At the r²SCAN level, the (100) surface of ZrIrP (Pnma) (16.2 Å film) shows a surface energy per unit area of 2.48 J/m2.
At the GGA-PBEsol level, the (11-20) facet of AlIn2N3 (P-3m1) (6.3 Å thick film) shows a surface energy per unit area of 1.66 J/m2.
At the GGA-PBEsol level, the (100) surface of SrPdAgAs2 (P4/nmm) (8.8 Å film) shows a surface energy per unit area of 0.89 J/m2.
At the r²SCAN level, the (010) facet of ZnHg2SeTe2 (Cm) (4.4 Å thick film) shows a surface energy per unit area of 0.16 J/m2.